First-principles data

Ir$_{3}$Ni$_{5}$Si$_{8}$ (space group Cm), ruthenium on the iridium site (6-fold site), 1 in every 6 substituted
functional: HSE06
N(E) within ~0.4 eV of E$_{F}$: 0.136 states/eV per atom

Fe$_{4}$Pt$_{3}$Ni$_{7}$ (space group P4/mmm), lithium on the nickel site (site 4 of 4), doped with 14.3% lithium
functional: HSE06
N(E) within ~0.4 eV of E$_{F}$: 0.380 states/eV per atom
DOS spin polarization near E$_{F}$: -36.61 %
total magnetic moment per cell: 19.45 Bohr magnetons
max. atomic spin moment m$_{s}$: 3.414 Bohr magnetons

CoNi$_{3}$Cu$_{4}$ (space group Cmm2), neutral nickel-on-copper antisite defect (site 3 of 3), supercell of 32 atoms
functional: r²SCAN
N(E) within ~0.4 eV of E$_{F}$: 0.857 states/eV per atom
DOS spin polarization near E$_{F}$: -60.76 %
max. atomic spin moment m$_{s}$: 1.981 Bohr magnetons

Mg$_{2}$NiIn$_{8}$ (space group P4/mmm), neutral missing magnesium atom, supercell of 33 atoms
functional: r²SCAN+rVV10
N(E) within ~0.4 eV of E$_{F}$: 0.392 states/eV per atom